Calculated properties

| Formula | Symmetry | Case | Method | Remark | Result |
|---|---|---|---|---|---|
| dissociation of adsorbed Hf(CH3)2 to adsorbed Hf(CH3) and CH3 on Si-terminated HfSi(210) (lattice constants b < c < a) | - | - | r2SCAN+rVV10//rev-vdW-DF2 | this method puts whole depositions too far uphill | reaction energy E_rxn, non-interacting separate adsorbates 1.15 eV |
| the reaction Rh(acac)(cod)* → Rh(acac)* + cod* on Rh(211) precovered with 7.9 NH per nm² | - | 1.78 nm² cell, acac: acetylacetonate, cod: 1,5-cyclooctadiene | harmonic transition-state theory on RPBE//rev-vdW-DF2 | the surface itself rearranges; the path may rise further; only an estimate, as no saddle converged; may be too fast, as any rise to the separated fragments isn't counted; the reactant is unbound in this method, so this means little | base-10 logarithm of the forward reaction rate constant in s⁻¹ at 200 °C -9.5; base-10 logarithm of the forward reaction rate constant in s⁻¹ at 300 °C -5.7; base-10 logarithm of the forward reaction rate constant in s⁻¹ at 400 °C -3.0 |
| gaseous WF(NH2) | - | name: amidofluorotungsten | binary-encounter-Bethe (BEB) theory on G0W0 levels//ωB97X-D3(BJ) | not checked against measurements; a ground state's spin is unsure | total ionization cross section at an incident electron energy of 50 eV 9.81 Å²; total ionization cross section at an incident electron energy of 70 eV 10.2 Å²; total ionization cross section at an incident electron energy of 100 eV 9.92 Å²; total ionization cross section at an incident electron energy of 200 eV 7.99 Å²; total ionization cross section at an incident electron energy of 500 eV 4.79 Å²; total ionization cross section at an incident electron energy of 1000 eV 2.94 Å² |
| OH-terminated amorphous HfO2 (6.7 OH nm⁻²) | - | band of the Hf-Cl stretch of Cl bonded to Hf (mixed with the antisymmetric Hf-O stretch of OH bonded to two Hf; one mode per cell) at the reacting site after the step O-H* + HfCl4 → O-HfCl3* + HCl, 1.2 nm² per periodic cell | rev-vdW-DF2 | such values missed their lab check in r2SCAN+rVV10; one small patch, and a learned potential made the glass; the product may have lower forms; less sure, as it couples to atoms that were held | ν̃_harm 362 cm⁻¹ |
| single V adatom on the Ti(0001) surface | - | - | transition-state theory on PBEsol | the same calculation in r2SCAN+rVV10 missed its lab check on barriers; the program warned about an electronic state; only a scale, as the barrier is under 3 kT | jump rate per path along the easiest diffusion direction at 25 °C 1.9e+11 s⁻¹; jump rate per path along the easiest diffusion direction at 100 °C 3.1e+11 s⁻¹; jump rate per path along the easiest diffusion direction at 250 °C 5.3e+11 s⁻¹; jump rate per path along the easiest diffusion direction at 400 °C 7.2e+11 s⁻¹ |
| hexagonal La2O3 | - | point defect Co_La, q = +3, S = 5/2, approximate Cs symmetry | DD-PBE0 on HSE06 geometries | a lower, rearranged state exists | total spin population on the Co atoms 3.23 electrons; total spin population on the La atoms 0.02 electrons; total spin population on the O atoms 1.74 electrons |
| HfZrO4 | Pc | Al_Zr–V_O pair, polar orthorhombic phase, Hf and Zr in alternate (001) planes, charge 0, spin 1/2, on the O site with 2 Hf and 2 Zr at a mean 2.19 Å, about C1 symmetry, nucleus: Zr with 6 O at 2.04 to 2.24 Å, with the most spin | DD-PBE0 on HSE06 geometries | not checked against measurements | ⁹¹Zr nuclear quadrupole coupling constant (NQCC) -46.0 MHz |
| Si2Cl6* on Ni/Si-terminated NiSi(111) bearing 1.9 pre-adsorbed 1-dimethylamino-2-propoxide (dmap) ligands per nm² | - | 1.54 nm² cell, dmap: 1-dimethylamino-2-propoxide | rev-vdW-DF2 | the layer has a lower arrangement that the search missed | longest intra-adsorbate Cl-Si bond length 2.06 Å; Si–Si bond length in the adsorbate 2.35 Å |
| β-Si3N4(0001) with 6.0 NH2 and 6.0 NH per nm² | - | reaction CoCp(CO)2 → Co(C5H5)(CO)* + CO (neutral ligand's displacement), 1.50 nm² cell | rev-vdW-DF2//r2SCAN+rVV10 | not checked against measurements | energy of adsorption before reaction, with negative values for bound states -0.47 eV; energy of the separated products relative to the separated reactants 0.98 eV; energy change from separated reactants to products still adsorbed on the surface 0.73 eV; desorption energy of the gaseous product 0.25 eV |
| α-cristobalite SiO2(101) with 4.9 × 10¹⁴ NH2 cm⁻² | - | etch step (*O)2SiF2 + HF(g) + NH3(g) → (*O)SiF3 + *OH + NH3(g) (HF breaking the Si-O back bond, with NH3 as the proton's relay; once the site has reacted with 1 HF), A_cell = 1.63 nm² | r2SCAN+rVV10 | the saddle covers only part of the step; the surface is metastable, as it has a lower form | zero-point energy term ΔZPE in the reaction barrier from the adsorbed state 0.00 eV; transition-state ZPVE relative to that of the separated reactants 0.16 eV |
| (110)-oriented germanium in which every top surface atom carries one H atom | - | etch step F2(g) → 2 F (together on the site's own Ge), with the surface's Ge-Ge and Ge-Ge parted, and Ge-Ge formed (the first reaction of F2 near the Ge-H end group's bond of (*Ge)(*GeH)2GeH), A_cell = 1.36 nm² | RPBE//r2SCAN+rVV10 | not checked against measurements | E(product) − E(separated reactants) -4.89 eV |
| hydroxylated MgO(111) with 13.1 of its 13.1 bridging OH groups per nm² replaced by F | - | reaction OH(surface) + 1/2 F2(g) → F(surface) + 1/2 O2(g) + 1/2 H2(g), 0.92 nm² slab cell | HSE06//r2SCAN+rVV10 | not checked against measurements | mean energy of reaction for building up this coverage from zero -0.99 eV |
| the reaction Ir(acac)(CO)2* → Ir(acac)(CO)* + CO* on Ir(211) precovered with 5.5 H per nm² | - | 1.82 nm² cell, acac: acetylacetonate | harmonic transition-state theory on r2SCAN+rVV10//rev-vdW-DF2 | the same calculation in rev-vdW-DF2 missed its lab check on clean surfaces' barriers; an adsorbed state may be short-lived; may be too fast, as any rise to the separated fragments isn't counted | base-10 logarithm of the forward reaction rate constant in s⁻¹ at 200 °C 12.6; base-10 logarithm of the forward reaction rate constant in s⁻¹ at 300 °C 12.6; base-10 logarithm of the forward reaction rate constant in s⁻¹ at 400 °C 12.6 |
| amorphous TiSi2O6 | - | one CH4 molecule, at one cell's bottleneck, in a ring of 3 Ti, 4 Si and 7 O atoms, centred 2.17 Å from the nearest atom of the undisturbed glass, closest contact H to O 2.09 Å, at the transition state | r2SCAN+rVV10 | a learned potential made the glass | 7th highest harmonic vibrational wavenumber of the guest in the rigid glass 1370 cm⁻¹; 8th highest harmonic vibrational wavenumber of the guest in the rigid glass 1350 cm⁻¹; 9th highest harmonic vibrational wavenumber of the guest in the rigid glass 1330 cm⁻¹; 10th highest harmonic vibrational wavenumber of the guest in the rigid glass 530 cm⁻¹; 11th highest harmonic vibrational wavenumber of the guest in the rigid glass 450 cm⁻¹; 12th highest harmonic vibrational wavenumber of the guest in the rigid glass 400 cm⁻¹ |
| a-In-Ga-O (cation ratio In:Ga = 1:2) | - | O atom (neighbours Ga at 1.79 Å (which has 4 O), Ga at 1.97 Å (5 O), In at 2.11 Å (6 O)), quenched structure 7, no defects | HSE06 ΔSCF on r2SCAN geometries | not checked against measurements; a learned potential made the glass | EB(O 1s) − ⟨EB(O 1s, defect-free film)⟩ -0.70 eV |
| near-interfacial oxygen vacancy in the SiO2/Si(001) system | - | 5.9 Å into the amorphous SiO2 from interface 1, total charge 0, reaction: Si-Si + a free H atom → Si• + H-Si, or a bridge of H | LC-ωPBE | one path at one site in one model; an end point may not be fully relaxed; may include a change elsewhere in the stack; the path dips below its start; not checked against measurements | initial-state energy vs. neutral site plus a gas-phase H atom 0.05 eV |